formula & symmetry & case & theory & fractional contribution of the wave-like channel to κph at T = 300 K from the BTE using a machine-learning potential (MLP) [%] & Γ_4ph/Γ_total of heat-carrying modes (300 K, BTE, ML potential) [%] & phonon mean free path at which the normalized cumulative κL reaches 0.5 (BTE with an MLFF, T = 300 K) [nm] \\
\hline
delafossite CuCoO2 & - & temperature: 300 & Boltzmann equation in PET-MAD, on a structure that the potential relaxed and DFT didn't & 0.0 & 11 & 146.6 \\
BaInPF & R-3m & temperature: 300 & Boltzmann equation in PET-MAD, on a structure that the potential relaxed and DFT didn't & 2 & 8 & 48.9 \\
La4OsI4 & C2/c, monoclinic & temperature: 300 & Boltzmann equation in PET-MAD, on a structure that the potential relaxed and DFT didn't & 42 & 6 & 3.8 \\
LiPbIO6 & P-31c, trigonal & temperature: 300 & Boltzmann equation in PET-MAD, on a structure that the potential relaxed and DFT didn't & 3 & 3 & 59.3 \\
ZrI2 & P63/mmc, hexagonal & temperature: 300 & Boltzmann equation in PET-MAD, on a structure that the potential relaxed and DFT didn't & 0.0 & 7 & 98.9 \\
NaAgMgTe2 & P3m1, trigonal & temperature: 300 & Boltzmann equation in PET-MAD, on a structure that the potential relaxed and DFT didn't & 7 & 17 & 8.9 \\
Ba2CdP2 & Cmc21, orthorhombic & temperature: 300 & Boltzmann equation in PET-MAD, on a structure that the potential relaxed and DFT didn't & 5 & 10 & 23.2 \\
Cs2Cu2SnS4 & C2, monoclinic & temperature: 300 & Boltzmann equation in PET-MAD, on a structure that the potential relaxed and DFT didn't & 26 & 17 & 5.9 \\
NaLaSe2 & I41/amd & temperature: 300 & Boltzmann equation in PET-MAD, on a structure that the potential relaxed and DFT didn't & 4 & 17 & 52.6 \\
KBa4BiP2 & I4/mcm, tetragonal & temperature: 300 & Boltzmann equation in PET-MAD, on a structure that the potential relaxed and DFT didn't & 8 & 11 & 21.6 \\
Cs2HfP2 & Ibam, orthorhombic & temperature: 300 & Boltzmann equation in PET-MAD, on a structure that the potential relaxed and DFT didn't & 9 & 15 & 7.1 \\
SrZn2N2 & P-3m1, trigonal & temperature: 300 & Boltzmann equation in PET-MAD, on a structure that the potential relaxed and DFT didn't & 2 & 7 & 28.2 \\
Na2SrCdAs2 & Pmc21, orthorhombic & temperature: 300 & Boltzmann equation in PET-MAD, on a structure that the potential relaxed and DFT didn't & 21 & 11 & 9.2 \\
RbMg2BiTe & I4mm & temperature: 300 & Boltzmann equation in PET-MAD, on a structure that the potential relaxed and DFT didn't & 5 & 22 & 11.1 \\
RbCaBr3 & Pnma, orthorhombic & temperature: 300 & Boltzmann equation in PET-MAD, on a structure that the potential relaxed and DFT didn't & 30 & 21 & 2.8 \\
Rb2Pd3Te4 & Fddd, orthorhombic & temperature: 300 & Boltzmann equation in PET-MAD, on a structure that the potential relaxed and DFT didn't & 20 & 15 & 8.4 \\